Calculated properties

We ran r2SCAN on Mg2Zn2S3Te (Amm2, no. 38) and found that its lowest zone-centre optic mode frequency (negative when imaginary) is 53.39 1/cm.
We ran HSE03 on Zr2Sb (I4/mmm) and found that its volume is 22.4 Å³ per atom.
We ran MACE-MPA-0 (machine-learned potential) on Li2SnGeAs2 (P1) (remark: without LO-TO splitting) and found that its ω_max(Γ) is 326 1/cm.
When LiIrTe2 (P-3m1, no. 164) (+6.75% shear strain between [11-20] and [1-100]) is calculated with r2SCAN, the lowest zone-centre optic mode frequency (negative when imaginary) is 140.1 1/cm.
We ran PBEsol on Gd3GaO (P-4m2, no. 115) and found that its incompressibility is 87 GPa.
We ran HSE06+D3 on BCl3 (P6_3/m, no. 176) (at 2 GPa) and found that its calculated minimum direct energy gap is 6.340 eV.
We ran MS0 on La4Pd2Zn2BC (I4/mmm) (+1.2% uniaxial strain along [100]) and found that its density of states within about 0.2 eV of the Fermi energy is 0.569 states/eV per atom.
We ran PBEsol on CaAs3 (C2/m, no. 12) and found that its lowest zone-centre optic mode frequency (negative when imaginary) is 54.18 1/cm.
When Pt3Au2 (P-3m1, no. 164) is calculated with PBEsol, the lowest zone-centre optic mode frequency (negative when imaginary) is 26.56 1/cm.
When CuPb2As3 (Cc, no. 9) is calculated with PET-MAD-S 1.6 (machine-learned potential) (remark: without LO-TO splitting), the ω_max(Γ) is 242 1/cm.
When Sc3ZrCu2 (P4/mmm, no. 123) (+1.2% biaxial strain in the (001) plane) is calculated with PBEsol, the volume is 18.8 Å³ per atom.
We ran PET-OMat-S (machine-learned potential) on La4RuCu (Cmmm, no. 65) and found that its E_f is -0.11 eV/atom.
We ran HSE06 on Ga3BAs4 (P-4m2, no. 115) and found that its lowest zone-centre optic mode frequency (negative when imaginary) is 70.95 1/cm.
When full-Heusler Co2MnGa (+0.8% uniaxial strain along [110]) is calculated with LDA, the density of states within about 0.2 eV of the Fermi energy is 0.594 states/eV per atom, the ⟨v_F⟩ is 1.828 10⁵ m/s, the spin polarisation in the vicinity of the Fermi level is 76.00 % and the maximum site-projected spin moment is 2.587 μB. In experiments on unstrained Co2MnGa (L21, Fm-3m), the ordered moment is 3 μB (for Mn).
We ran PET-OMAD-S (machine-learned potential) on HfZrMoN2 (R3m, no. 160) and found that its incompressibility is 232 GPa.
When Y3InN (Pm-3m, no. 221) (+1.5% biaxial strain in the (001) plane) is calculated with HSE06, the lowest zone-centre optic mode frequency (negative when imaginary) is 108.4 1/cm.
When Sc2NiAs (Amm2, no. 38) is calculated with PBEsol, the calculated E_g is 0.00 eV.
We ran SOGGA11 on B2NP (I-42d, no. 122) and found that its incompressibility is 253 GPa.
We ran HISS+SOC on In4Al4SbAs7 (R3m, no. 160) and found that its calculated E_g is 0.36 eV.
We ran PBEsol on ordered Si1.5Sn0.5O3 (R-3m, no. 166) and found that its incompressibility is 106 GPa.
When B5N4P (Imm2, no. 44) is calculated with GFN1-xTB (tight binding), the lowest zone-centre optic mode frequency (negative when imaginary) is 287.8 1/cm.
We ran LDA on ordered Mg0.8Zn0.2O (Immm, no. 71) (-3% biaxial strain in the (010) plane) and found that its energy difference ΔE with respect to the unstrained lattice is 20.09 meV per atom and its average in-plane normal stress (+ tensile, − compressive) is -12.57 GPa.
When zinc-blende BeO is calculated with sX-LDA, the calculated E_g is 8.65 eV. Experiment gives BeO (P63mc) a band gap of 10.59 eV (ground-state structure, not zinc-blende; at Γ).
We ran HSE06 on Ge3Al5 (Cmmm, no. 65) (remark: doubtful: it relaxed to a cell whose proportions differ from the given one's by over 8%) and found that its calculated E_g is 0.00 eV.